BaNiIn4 (Cmcm); r²SCAN; absorption of a small sphere in water (400 to 700 nm): 17 μm²/μm³; absorption of a small sphere in water (700 to 1350 nm): 3.9 μm²/μm³